compound  symmetry  system  theory  remark  result
InGaZnO4 (R3m) doped with magnesium to 7.7×10²⁰ atoms/cm³ (6.25% of the zinc sites)  -  crystalline, Ga and Zn in distinct layers, ordered neutral dopants, lattice constants fixed at pristine r2SCAN values, SOC neglected  TASK on r2SCAN geometries  not checked against measurements  conduction band velocity normalized to the undoped band's at the level one electron per dopant would reach (corrected for the dopant array's band folding) 0.99; retained spectral weight (unfolded conduction band, at the level for 1 electron/dopant) 100 %; relative Mg weight in conduction-band states at the one-electron-per-dopant filling level 0.1 %; projected weight of the undoped conduction band on the atom to be replaced, at the level one electron per dopant would reach 0.5 %
clean W(110)  -  reaction SiH2(NEt2)2 → SiH(NEt2)2* + H* (SiH2(NEt2)2 = bis(diethylamino)silane), 1.13 nm² of surface per supercell  optB88-vdW//r2SCAN+rVV10  r2SCAN+rVV10 missed its lab check on barriers; crowded by its periodic images  Ea from the adsorbed state 0.11 eV
AlMe2(OiPr) adsorbed on bare Ru(0001)  -  coverage 0.99 per nm², intact  vdW-DF2  the same calculation in r2SCAN+rVV10 missed its lab check; counts from the monomer, though the vapour can be largely dimers; at best metastable, as a reacted form is lower in r2SCAN+rVV10  electronic adsorption energy ΔE_ads, exothermic negative -1.25 eV
low-density amorphous structure of InGaZnO4 at 5.24 grams per cubic centimetre  -  In atom (bonded to 5 O; 3.94 Å from the defect) at interstitial H (charge +1; as a hydroxyl; nearest metals Ga at 2.4 Å, Zn at 2.4 Å, In at 3.1 Å, Ga at 3.3 Å and Ga at 3.3 Å)  HSE06 on r2SCAN geometries  such values missed their lab check, which had only other elements; a learned potential made the glass  C_Q (e²qQ/h) of ¹¹⁵In 387 MHz
3-hexyne adsorbed on amorphous SiO2 with 4.1 F per nm²  -  coverage 0.69 per nm², intact  rev-vdW-DF2//r2SCAN+rVV10  not checked against measurements; one small patch, and a learned potential made the glass; the surface is metastable, as it has a lower form  electronic adsorption energy ΔE_ads, exothermic negative -0.53 eV
free-standing (110) film of 7 cation layers cut from zinc blende (F-43m) ZnO  -  indices based on a 4.5 × 4.5 × 4.5 Å unit cell, bare surfaces  r2SCAN+rVV10  not checked against measurements  d_1,2 (cation layers numbered from the surface, mean of both surfaces) 1.330 Å; d_2,3 (cation layers numbered from the surface, mean of both surfaces) 1.673 Å; d_3,4 (cation layers numbered from the surface, mean of both surfaces) 1.590 Å
wurtzite AlN  P63mc  Be on Al's site, in its lowest form at each charge  r2SCAN  not checked against measurements  V_rel (q = -1, EF = VBM) -4.0 Å^3; defect relaxation volume in charge state -1 at EF = E_CBM -10.7 Å^3; linear strain dependence of the formation energy under in-plane biaxial tension on (001), defect charge -1, Fermi level pinned at the valence band edge -25 meV/%; formation energy strain slope, uniaxial tension ∥ [100], q = -1, EF − E_VBM = 0 -9 meV/%
In-Ga-Zn oxide (amorphous, 2:1:1 metal atomic ratio)  -  18 Ga atoms, non-defective cell, melt-quench realization 3  r2SCAN  not checked against measurements; a learned potential made the glass  average initial-state Ga 1s binding energy shift of the 12 atoms coordinated by 4 O, relative to the average over all Ga atoms 0.05 eV; average initial-state Ga 1s binding energy shift of the 5 atoms coordinated by 5 O, relative to the average over all Ga atoms -0.11 eV
the gas-phase dissociation InMe3(SMe2) → InMe2(SMe2) + CH3  -  -  ωB97M-V//ωB97X-D3(BJ)  not checked against measurements  D_0 2.84 eV
amorphous SiO2 with one OH group per six Si atoms (Si36O75H6 model)  -  one HF molecule, bottleneck geometry for a single cell: centre to nearest atom of the empty glass 2.14 Å, ring composition 9 Si and 9 O, shortest guest–glass separation H···O 1.54 Å  transition-state theory on r2SCAN+rVV10  not checked against measurements; the glass is a bond-switching model; may hold only below about 10^1 Pa; uncertain by an order of magnitude or more; a real film may be far more permeable  log10(P in mol/m/s/Pa) for the given cell, dilute-gas regime, 25 °C -20.4
polar Pca2₁ phase of HfO2 with 6.25 cat.% Er and compensating vacancies on 1.56% of O sites  -  single-domain (111) epitaxial film at +2% in-plane biaxial strain, single Hf30Er2O63 SQS, 1 ∥ long axis, 3 ∥ polarization defined relative to the fluorite phase  r2SCAN+rVV10  not checked against measurements  C11 309 GPa; C22 379 GPa; C33 379 GPa; C23 114 GPa; C13 82 GPa; C12 111 GPa
vapor-phase elimination of atomic Cl from InCl3(NH3) to give InCl2(NH3)  -  -  CCSD(T)//ωB97X-D3(BJ)  not checked against measurements  D_0 4.03 eV
an adatom of Sc on free-standing monolayer h-BN  -  -  dielectric-dependent range-separated hybrid r2SCAN  -  stable charge state at midgap Fermi level 1 e; highest accessible stable charge state q 2 e; stable charge state, min. -1 e
single Pd adatom on a pseudomorphic Pd overlayer one atomic layer thick on Cu(111)  -  -  r2SCAN+rVV10  this method missed its lab check on metal adatoms; the added element's arrangement is assumed; one such structure, met by chance  E_ads relative to the isolated atom, incorporated or surface-restructured configuration -3.587 eV
AlRe2  I4/mmm, No. 139  Al_Re-V_Re pair  r2SCAN  not checked against measurements; a lower path may exist; uses lower magnetic states in which it wasn't relaxed  migration volume along c 0.1 Å^3; effective attempt frequency from the Vineyard formula, c direction 430 THz; absolute value of the imaginary vibrational frequency at the transition state for the jump along the c axis 1.8 THz
step in which adsorbed MoOF4 and adsorbed Al react to give adsorbed MoOF3 and adsorbed AlF on Mo(110)  -  -  rev-vdW-DF2  this method puts whole depositions too far uphill  reaction energy relative to isolated adsorbed species, without coadsorbate interactions -1.26 eV
amorphous oxide of In and Ga in the atomic ratio 1:1  -  O atom (of a hydroxyl; neighbours Ga at 1.86 Å (which has 4 O), In at 2.14 Å (5 O); H at 1.038 Å; 1.04 Å from the defect) at interstitial H (charge +1; as a hydroxyl; nearest metals Ga at 2.4 Å, In at 2.7 Å, Ga at 2.8 Å, In at 2.9 Å and In at 3.1 Å)  r2SCAN with a full core hole  such values missed their lab check; a learned potential made the glass; includes a lasting rearrangement of the glass  shift in the O K-edge absorption threshold with respect to the same atom without the defect 1.50 eV; O K-edge absorption centroid shift relative to the same atom without the defect 1.36 eV
the gas-phase reaction La(NiPr2)3 → LaH(NiPr2)2 + iPrN=CMe2  -  -  ωB97M-V//PBE0-D3(BJ)  not checked against measurements  reaction enthalpy at 298 K 182.9 kJ/mol; ΔrG (298 K, 1 bar) 121 kJ/mol; ΔrG (500 K, 1 bar) 75 kJ/mol; ΔrG (700 K, 1 bar) 28 kJ/mol
4H-SiC  -  (N_C + C_Si) complex, 4H host, defect with charge +1 and Cs point-group symmetry  HSE06 at r2SCAN's lattice  -  mean C–C distance (defect C to 3 neighbours) 1.526 Å; ⟨d(N–Si)⟩ over 3 Si neighbors of the defect N 1.780 Å
one Zr atom on a free-standing pristine PtS2 monolayer with the octahedral 1T structure  -  -  RPBE on r2SCAN+rVV10 geometries  not checked against measurements; a trap on the path costs more to leave  penetration barrier through the sheet from the landing site 0.46 eV
In-Ga-Zn oxide (amorphous, 1:3:2 metal atomic ratio)  -  In atom (neighbours O at 2.05, 2.19, 2.20, 2.20, 2.29 and 2.31 Å; nearest metal Zn at 2.96 Å; 3.79 Å from the defect) at an O vacancy (charge +1; the missing O was bonded to 2 Ga and 2 Zn; nearest metals Zn at 1.6 Å, Ga at 1.8 Å, Ga at 2.3 Å, Zn at 2.4 Å and Ga at 3.4 Å)  HSE06 on r2SCAN geometries  a learned potential made the glass; this form is never the stable one in HSE06  s-orbital spin population in the atom's PAW sphere 0.002 electrons; spin-up minus spin-down p occupancy of the atom's PAW sphere 0.000 electrons; atomic d spin population ρd within the PAW radius 0.001 electrons
In-Ga-Zn oxide (amorphous, 1:3:6 metal atomic ratio)  -  Zn atom (neighbours O at 1.89, 1.93, 2.01 and 2.05 Å; nearest metal In at 3.08 Å; 4.38 Å from the defect) at an O vacancy (charge +1; the missing O was bonded to 1 Ga and 3 Zn; nearest metals Ga at 1.7 Å, Zn at 2.1 Å, Zn at 2.4 Å, Zn at 2.7 Å and Zn at 3.3 Å)  HSE06 on r2SCAN geometries  not checked against measurements; a learned potential made the glass; the isotropic part lacks core polarization; this form is never the stable one in HSE06  ⁶⁷Zn isotropic hf coupling 21.8 MHz; zinc-67 principal hyperfine parameter A of smallest magnitude 20.9 MHz; intermediate-magnitude principal value of the ⁶⁷Zn hyperfine tensor 21.1 MHz; largest-magnitude principal component of the zinc-67 hyperfine interaction 23.5 MHz
bare TiN(100)  -  tricarbonyl(trimethylenemethane)ruthenium adsorbed on a full inhibitor layer of N,N-dimethylaniline (bound by PhNMe2 → C8H10N* + ½ H2; 2.2 per nm²), less one molecule per cell,, 1.78 nm² cell, gas at 10 Pa  transition-state theory on rev-vdW-DF2//r2SCAN+rVV10  not checked against measurements; its electronic state is in doubt; with estimated vibrations  log10 of the equilibrium fractional coverage by the intact molecule at 250 °C, ignoring reactions -7.3
a-Si3N4 slab terminated by NH2 (4.3 nm⁻²) and NH (4.3 nm⁻²)  -  reaction [CH3O3S]* + MoO2Cl2 → Cl* + [CH3O3S]MoO2Cl at a full inhibitor layer of methanesulfonic acid (bound by MeSO3H + NH2* → CH3SO3* + NH3; 3.4 per nm²), 1.16 nm² of surface per supercell  optB88-vdW//r2SCAN+rVV10  not checked against measurements; its edge-sharing tetrahedra may be unusually reactive; one patch of a glass that a learned potential made; the slab has a lower form  reaction energy with the products still adsorbed, referenced to the separated reactants -0.13 eV; reaction energy from the separated reactants to the separated products 0.89 eV
cubic BAs  F-43m  Si on B's site, charge +1, atom: As with 3 B at 2.06 Å and 1 Si at 2.28 Å, 2.3 Å from the defect  PBEsol ΔSCF on r2SCAN geometries  such values missed their lab check  change in arsenic 3d binding energy from its perfect-crystal value 0.58 eV
gas-phase reaction TiCp(OMe)3 + H2 → TiH(OMe)3 + CpH  -  -  r2SCAN-D4//PBE0-D3(BJ)  not checked against measurements  one-step activation enthalpy at 298 K relative to the separated reactants 184.2 kJ/mol
gaseous Ru(CO)(PMe3)  -  name: carbonyl(trimethylphosphine)ruthenium  r2SCAN-D4//ωB97X-D3(BJ)  not checked against measurements  VDE of the anion 0.99 eV
MoO2Cl2  Cc, No. 9  -  optB88-vdW//rev-vdW-DF2  not checked against measurements; has imaginary modes  harmonic-approximation Gibbs energy of formation, T = 200 °C, references solid Mo, p(O2) = 1 bar and p(Cl2) = 1 bar -1.352 eV/atom; harmonic-approximation Gibbs energy of formation, T = 300 °C, references solid Mo, p(O2) = 1 bar and p(Cl2) = 1 bar -1.288 eV/atom; harmonic-approximation Gibbs energy of formation, T = 400 °C, references solid Mo, p(O2) = 1 bar and p(Cl2) = 1 bar -1.224 eV/atom
Ga-As bond breaking by OH⁻(aq) in GaAs modeled as a Ga(OH)2(H2O)-AsH2 cluster  -  1 further explicit water, etchant at 1 mol/L, an alternative to the lowest path found, hydrolysis  ωB97M-V/C-PCM//B3LYP-D4  this method missed its lab check; the metal has fewer neighbors than in many solids, so may react far more easily than its film; the metal may hold too few waters; with so few waters the separated reactants lie too high, so the etchant seems too reactive; ωB97M-V's barriers on metals are below measured ones  activation free energy at 25 °C (largest rise from the reactants or any earlier minimum) 155.4 kJ/mol
adsorption system of GeCl2 on hydroxylated Al2O3(0001) (α phase), 15.3 bridging OH nm^-2  -  intact molecule, surface coverage 0.73 nm^-2  r2SCAN+rVV10  -  adsorption-induced deformation energy of the surface 0.53 eV; E(adsorbate in adsorbed geometry) − E(relaxed free adsorbate) 0.21 eV; adsorbate-surface interaction energy E_int at the adsorbed geometry -2.30 eV; ΔEc,nl on adsorption (nonlocal dispersion term) -0.34 eV; change in zero-point energy upon adsorption 0.03 eV; highest adsorbate harmonic frequency 324 cm-1
pristine Ru(0001) against a methylated amorphous SiO2 model of SiOCH bearing 2.8 Si-CH3 and 1.4 OH groups per nm²  -  initial uptake of RuO4 after the inhibitor 2,2,6,6-tetramethyl-3,5-heptanedione (enol) (100 Pa; a full layer wherever it stays), p_precursor = 10 Pa  transition-state theory on optB88-vdW//r2SCAN+rVV10 (no better than guessing on published processes)  r2SCAN+rVV10 missed its lab check on sticking probabilities; first steps on ideal surfaces, not a film's selectivity; one patch of a glass that a learned potential made; the slab may have a lower form; this approach missed its lab check on selectivity; uptake on Ru(0001) is rough; uptake on SiOCH may be too low  log10 of the relative uptake rate on Ru(0001) versus SiOCH at 150 °C 12.0; log10 of the relative uptake rate on Ru(0001) versus SiOCH at 250 °C 10.5; log10 of the relative uptake rate on Ru(0001) versus SiOCH at 350 °C 9.5
reaction NbCp(CO)* → Nb(CO)* + (Cp)* on Si-terminated NbSi2(10-12)  -  -  RPBE//rev-vdW-DF2  this method puts whole depositions too far uphill; the surface itself rearranges  reaction energy relative to isolated adsorbed species, without coadsorbate interactions 1.26 eV